Mo3B2 (P4/mbm), Nb substituting for Mo (12-fold site), 1 in 18 by HSE (remark: doubtful: it includes the strain energy of another functional's geometry) → substitution energy -0.41 eV
Ti5Ge (C2/m), Sc substituting for Ti (site 1 of 3), 1 in 30 by r²SCAN+SOC (remark: doubtful: it includes the strain energy of another functional's geometry) → substitution energy 0.17 eV